DFT results

NO adsorbed on bare Ti-terminated TiN(111), adsorbed as the whole molecule, 1.08 per square nanometre by r2SCAN+rVV10 (remark: the slab's magnetism is unchecked; the slab's magnetism is probably much exaggerated) → shortest adsorbate–surface O–Ti distance 2.10 angstrom, shortest adsorbate–surface N–Ti distance 1.92 angstrom, maximum adsorption-induced N–O bond length change 0.256 angstrom